First-principles data

RPBE ΔSCF on r2SCAN+rVV10 geometries predicts that a surface Ti atom (bonded to 3 O, and to Cl of the adsorbate; 0.6 Å above the adsorbate-free surface's top heavy atom) beside adsorbed atomic Cl on (111) surface of TiN with a full oxygen overlayer where the next nitrogen layer would lie and hydrogen on every third oxygen atom (coverage 1.08 per nm²) (remark: its lab check passed, but had no case like this; an idealized termination; a bond of the surface opens) has a Ti 2p3/2 binding energy shift relative to the substrate peak of 0.90 eV.